HSE06 predicts that CdMgO₃Zn (space group Cmc2₁, no. 36) (remark: doubtful: it includes the strain energy of another functional's geometry) has a ΔH_mix relative to CdZn₂O₃ (P21) and CdMg₂O₃ (P21) of -5.830 meV per atom.
r2SCAN predicts that Cd₂Mg₃O₆Zn (space group Cm, no. 8) (remark: doubtful: it includes the strain energy of another functional's geometry) has a ΔH_mix relative to CdZn₂O₃ (P21) and CdMg₂O₃ (P21) of -2.646 meV per atom.
CAM-B3LYP gives Cd₂MgO₆Zn₃ (space group Cm, no. 8) (remark: doubtful: it includes the strain energy of another functional's geometry) a ΔH_mix relative to CdZn₂O₃ (P21) and CdMg₂O₃ (P21) of -0.212 meV per atom.